Computed values

MgTiRhIn in F4̄3m, #216 by HSE06 → theoretical smallest direct gap 1.630 eV
SnSH₂ in Cm, #8 by r2SCANh → theoretical smallest direct gap 3.272 eV
Ruddlesden-Popper Ba₂ZrO₄ by r²SCAN → theoretical smallest direct gap 3.751 eV
BaO in P63/mmc by HSE06 → theoretical smallest direct gap 3.458 eV [lab value: BaO (NaCl type, Fm-3m): smallest direct gap = 3.98 eV (single crystal, 2 K, direct gap at X point)]
BeZnTe₂ in I4̄2d, #122 by HSE06 → theoretical smallest direct gap 2.854 eV, hole effective mass (harmonic mean over directions) 0.271 mₑ
MgSbS₂Br in C2/m, #12 by r2SCAN0 → theoretical smallest direct gap 3.449 eV
RbTlSe in R3m, #160, on the lattice of RbTlS by PBE0 → theoretical smallest direct gap 2.642 eV
InTaO4 in I41/a, on the lattice of BiTaO4 by evGW@r2SCAN → theoretical smallest direct gap 4.084 eV
ordered Al₂Se₁.₅S₁.₅ in Cm, #8, -1% uniaxial strain along [001] by GW (G0W0@r2SCAN) → theoretical smallest direct gap 2.747 eV
ordered Cs₁.₅Rb₀.₅PdTe₂ in C2, #5 by HSE06 → theoretical smallest direct gap 1.571 eV
ordered Sc₀.₅In₀.₅N in R3m, #160, -1.5% biaxial strain in the (0001) plane, other dimensions held by DD-RSH-CAM → theoretical smallest direct gap 2.523 eV
Na₂ZrBr₆ in Fm3̄m, #225 by r²SCAN → theoretical smallest direct gap 2.971 eV
Cd₂HgSeTe₂ in Imm2, #44 by HSE06 → theoretical smallest direct gap 0.853 eV
RhAlI₆ in C2, #5 by rVV10 → theoretical smallest direct gap 1.135 eV
MgBeCd4Se2Te4 in C2, +2% uniaxial strain along [010], other dimensions held by PBE0 → theoretical smallest direct gap 2.289 eV
ordered Ga₀.₈In₀.₂Sb in Imm2, #44 by r2SCAN0 → theoretical smallest direct gap 1.493 eV